Simulation summary

rVV10 run on ordered Hf0.5Zr0.25Ti0.25S2 (space group P3m1, trigonal), neutral point defect Zr_Hf (site 1 of 2), 36-atom simulation cell, with respect to the elemental phases finished: formation energy = 0.00 eV